First-principles data

RPBE run on fcc Cu asymmetric Σ75 grain boundary (3 -4 0)/(2 -11 10) (52.2°) with interstitial F, site ranked 33 of 62 from the most stable by a learned potential, 1.04 solute atoms per nm² (remark: not checked against measurements; the solute changed the boundary's structure) finished: energy change on moving the solute from its most stable site in bulk Cu to this site (negative if bound) = -0.52 eV